Q: What does r²SCAN+rVV10 with spin–orbit coupling give for As on N's site in free-standing monolayer h-BN (remark: the conduction band edge is a weakly bound state; such values missed their lab check)?
A: The transition level ε(0/1-) measured down from the CBM is -0.01 eV.

Q: What does harmonic transition-state theory on optB88-vdW//rev-vdW-DF2 give for the reaction C2H5* + O* → CH3CH* + OH* on Co(0001) (remark: the same calculation in rev-vdW-DF2 missed its lab check on barriers)?
A: The log₁₀(k1/s⁻¹), forward step, per site with θ = 1 for each adsorbed reactant, T = 200 °C is 1.8, the log₁₀(k1/s⁻¹), forward step, per site with θ = 1 for each adsorbed reactant, T = 300 °C is 3.8, the log₁₀(k1/s⁻¹), forward step, per site with θ = 1 for each adsorbed reactant, T = 400 °C is 5.2 and the log10 of the backward rate constant in site⁻¹ s⁻¹ at 300 °C and unit coverages is 4.3.

Task: estimate the DFT-r2SCAN result for ruthenium interstitial in amorphous Zn2SiO4 (charge +2, mean over cells' lowest sites) (remark: a learned potential made the glass).
Answer: Ru Bader charge 1.19 e and net spin moment 2 μ_B

Task: estimate the r²SCAN with HSE06 band edges result for the Si_B defect in zinc-blende boron phosphide (in the growth that favours it most, with chemical potentials relative to the elements of -0.25 eV for Si and -0.85 eV for B) (remark: not checked against measurements).
Answer: E_f(q = +1, EF = E_VBM) 0.43 eV and defect formation energy at mid-gap 1.41 eV

Task: estimate the B2GP-PLYP-D3(BJ)//ωB97X-D3(BJ) result for the gas-phase dissociative electron attachment e⁻ + AlH2(nBu) → AlH(nBu) + H⁻ (remark: not checked against measurements).
Answer: 0 K thermochemical limit for the reaction 3.02 eV

Q: What does r²SCAN+rVV10 give for the reaction Al(CH3)3(g) → Al(CH3)2* + CH3* (dissociative adsorption) at two neighbouring atoms of a step's edge (bare Si and bare Si) on otherwise H-covered 4H-SiC(000-1) with bilayer steps (2.62 nm² cell)?
A: The formed Al-Si bond length in the final state (FS) is 2.46 Å and the formed C-Si bond length in the final state (FS) is 1.90 Å.

Q: What does r²SCAN+rVV10 give for wurtzite ZnO with Cd on 16.7% of the cation sites (stress-free, one quasi-random Zn40Cd8O48 cell)?
A: The Q_Bader(Zn), mean is 1.29 e, the Q_Bader(Cd), mean is 1.21 e and the Q_Bader(O), mean is -1.27 e.

Task: estimate the HSE06 ΔSCF on r²SCAN+rVV10 geometries result for a Cl atom (in Cl2HSi; bonded to Si; one of 2 alike) of the adsorbed product of the step N-H* + SiHCl3 → N-SiHCl2* + HCl on Si3N4(0001) (β phase, NH2: 6.0 nm⁻², NH: 6.0 nm⁻²) (coverage 0.67 per nm²) (remark: not checked against measurements; the product may have lower forms).
Answer: Cl 2p3/2 core-electron binding energy shift (ΔCEBE) relative to Cl bound to Si in an isolated SiHCl3 molecule -2.38 eV

Task: estimate the DFT-r2SCAN result for an O atom (bonded to 3 Ga at 1.85 to 1.96 Å) in amorphous Ga-Zn oxide (Ga:Zn = 2:1) (defect-free, quenched sample 2) (remark: such values missed their lab check; a learned potential made the glass).
Answer: ¹⁷O QCC (C_Q) 4.84 MHz and ηQ 0.44

Q: What does DFT-HSE06 give for O-deficient site (V_O) with 2 H added, close to the a-Al2O3/a-InGaZn4O7 interface (1.9 Å into the amorphous Al2O3 from interface 1) (remark: one site in one model; the passivant doesn't stay bonded at the defect; its depth differs with its charge)?
A: The net spin polarization N↑ − N↓ in charge state +4 is 0.00 μ_B.

Q: What does r²SCAN+rVV10 give for a rocksalt-structured MgO/CaO superlattice with (001) interfaces (3 and 1 cation planes in turn, stress-free, space group P4/mmm, pseudocubic axes a ≤ b) (remark: not checked against measurements)?
A: The a-axis lattice constant is 4.401 Å, the lattice parameter b is 4.401 Å, the lattice parameter c is 4.334 Å and the volume per f.u. is 20.99 Å3.

Q: What does scalar-relativistic Hartree-Fock give for a free pair of neutral gallium and hafnium atoms (lowest electronic state found, spin-unrestricted) (remark: unlike r2SCAN's)?
A: The twice the total spin projection (2S_z) at 0.4 Å is 3, the twice the total spin projection (2S_z) at 0.8 Å is 5, the twice the total spin projection (2S_z) at 0.9 Å is 5, the twice the total spin projection (2S_z) at 1 Å is 5, the twice the total spin projection (2S_z) at 1.1 Å is 5 and the twice the total spin projection (2S_z) at 1.2 Å is 5.

Q: What does ωB97M-V/SMD//B3LYP-D4 give for the first intermediate in the aqueous cleavage of the In-O bond of In(OH)2(H2O)-OZn(OH)(H2O)2 (a cluster model of an oxide of In, Ga, Zn or Sn, such as IGZO or ITO) by H2O2 (keeping its O-O bond) (3 further explicit waters, etchant at 1 mol/L, a path on which the metal first binds the new group; at this point: with the bond whole and a new group other than water on the metal)?
A: The Wiberg index of the scissile In–O bond to the leaving group is 0.40, the IAO partial charge of the central In is 1.56 e and the IAO atomic charge on the departing O atom is -1.01 e.

Q: What does PBE0-D3(BJ)/SMD//B3LYP-D4 give for the aqueous GeH2(OH)-TeGeH3 + HCl reaction (Ge–Te cleavage, GeTe cluster model) (3 further explicit waters, etchant at 1 mol/L, its parts already together, direct path with no adduct) (remark: this method missed its lab check)?
A: The ΔG‡(25 °C, largest rise from reactants or any earlier minimum) is 52.0 kJ/mol and the log10 of the reaction rate per bond in 1/s from the Eyring equation at 25 °C with the preassociated etchant complex at 1 M is 3.7.

Task: estimate the r²SCAN ΔSCF result for a Ga atom (neighbours O at 1.95, 1.96, 1.98 and 1.99 Å; H at 1.72 Å; nearest metal Ga at 3.00 Å; 1.72 Å from the defect) at an O vacancy holding one H (charge +1; as H on metal; the missing O was bonded to 3 Ga; nearest metals Ga at 1.9 Å, Ga at 2.1 Å, Ga at 2.3 Å, In at 3.0 Å and Ga at 3.4 Å) in amorphous In-Ga-O with In:Ga = 1:5 (remark: not checked against measurements; a learned potential made the glass; without the cell's charged background, about 0.2 eV higher per unit of positive charge).
Answer: Ga 2p XPS binding energy shift vs. the mean over Ga atoms in the defect-free film 0.48 eV

Q: What does CCSD(T)//ωB97X-D3(BJ) give for gaseous Mo(OMe)3 (name: trimethoxomolybdenum) (remark: not checked against measurements)?
A: The vertical ionization potential is 7.61 eV, the adiabatic EA is 0.48 eV and the vertical detachment energy (VDE) of the anion is 0.56 eV.

Task: estimate the HSE06-D3(BJ)//r²SCAN+rVV10 result for the etch reaction HfF4(s) + 3 HNMe2(g) → HfF(NMe2)3(g) + 3 HF(g) of bulk crystalline HfF4 (space group C2/c) (remark: only r2SCAN+rVV10 has a lab check's verdict).
Answer: energy of the overall reaction per atom removed 5.65 eV

Task: estimate the PBEsol ΔSCF on r²SCAN+rVV10 geometries result for a surface Co atom (bonded to 7 Si, and to Zr of the adsorbate; 0.6 Å below the adsorbate-free surface's top heavy atom; one of 3 alike) beside intact adsorbed Zr(NMe2)4 on clean Si-Co-Si trilayer-terminated CoSi2(111) (coverage 0.91 per nm²) (remark: its lab check passed, but had no case like this; its calibration, in a metal, may not carry over).
Answer: cobalt 2p3/2 electron binding energy below the Fermi level after calibration against a single experimental peak 778.44 eV

Q: What does PBE0-D3(BJ)//ωB97X-D3(BJ) give for the gas-phase EI fragmentation pathway Rh(CO)3(NO) + e⁻ → [Rh(CO)2(NO)]⁺ + CO + 2e⁻ (remark: not checked against measurements; the double hybrid and the other functionals disagree)?
A: The 0 K thermochemical limit for the reaction is 9.20 eV.

Task: estimate the r²SCAN-D4//ωB97X-D3(BJ) result for loss of neutral Mo(O2CH)2 on electron ionization of gaseous Mo(O2CH)3 to leave a rearranged O2CH⁺ cation and 2 free electrons (remark: not checked against measurements).
Answer: 0 K thermochemical limit for the reaction 11.79 eV

Task: estimate the transition-state theory on optB88-vdW//r²SCAN+rVV10 result for the reaction HfCl4 → HfCl3* + Cl* at a full inhibitor layer of acetylacetone (enol) (bound by Hacac → C5H7O2* + ½ H2; 2.5 per nm²), less one molecule per cell, on bare Ru(0001) (1.57 nm² cell, gas at 10 Pa) (remark: not checked against measurements; with estimated vibrations).
Answer: log10(r_net / s⁻¹) per site at 150 °C, competing reactions neglected 4.2, log10(r_net / s⁻¹) per site at 250 °C, competing reactions neglected 4.1 and log10(r_net / s⁻¹) per site at 350 °C, competing reactions neglected 2.8

Q: What does HSE06 on r²SCAN+rVV10 geometries give for layered h-AlN (constrained flat) with 16.7% Sc on the cation sublattice and the dopants successively filling adjacent c-planes (stress-free, Al40Sc8N48 cell) (remark: this method missed its lab check)?
A: The theoretical energy gap (counting any defect levels) is 3.99 eV.

Q: What does optB88-vdW//rev-vdW-DF2 give for the reaction Mo((CH3)3CN)(N(CH3)2)* → Mo((CH3)3CN)* + N(CH3)2* on Mo(321) (remark: the same calculation in rev-vdW-DF2 missed its lab check; a ligand is bound by another atom than usual)?
A: The barrier height from the adsorbed reactant to the transition state is 0.84 eV.

Q: What does RPBE give for an individual Ru atom on the (111) surface of Pt (unreacted with the surface) (remark: the same calculation in r2SCAN+rVV10 missed its lab check)?
A: The adatom adsorption energy vs. free atom, sign chosen so that positive means bound is 4.07 eV.